Formula & Symmetry & Theory & Result \\
\hline
Pd$_8$AuIn$_2$ & C2/m, No. 12 & DFT (r2SCAN) & states at the Fermi level 0.40 per eV per atom \\
ScRh$_3$Sb$_2$ & C2/m, No. 12 & DFT (r2SCAN) & volume 18.4 Å³/atom \\
NaLi3Mg4F12 & Im-3 & r²SCAN shifted to the HSE06 gap & onset of direct absorption at 10 per μm 10.11 eV; direct absorption at 589 nm 0.00 per μm; efficiency of an ideal solar cell 0.5 μm thick by direct absorption 0.0 % \\
V(CO$_3$)$_2$ (vanadium(IV) carbonate) & I-42d, No. 122 & r²SCAN+U & energy of formation -1.72 eV/atom \\
VCrPt$_6$ & P-6m2, No. 187 & DFT (r2SCAN) & mean Bader basin volume (V) 9.1 Å³; mean Bader basin volume (Cr) 9.4 Å³; mean Bader basin volume (Pt) 16.7 Å³ \\
Au$_2$TiAl & P4/mmm, No. 123 & DFT (r2SCAN) & states at Fermi level with spin-orbit coupling 0.47 per eV per atom \\
Sn$_2$OClF & Cmme, No. 67 & DFT (r2SCAN) & mean Bader charge (Sn) 1.46 e; mean Bader charge (O) -1.33 e; mean Bader charge (Cl) -0.76 e; mean Bader charge (F) -0.83 e \\
V$_{12}$GaGe$_3$ & Pmmm, No. 47 & DFT (r2SCAN) & electrons per atom (filled shells, Ge 4s) 1.3; band centre from the Fermi level (filled shells, Ge 4s) -9.63 eV; electrons per atom (filled shells, Ge 4p) 3.3; band centre from the Fermi level (filled shells, Ge 4p) -3.64 eV \\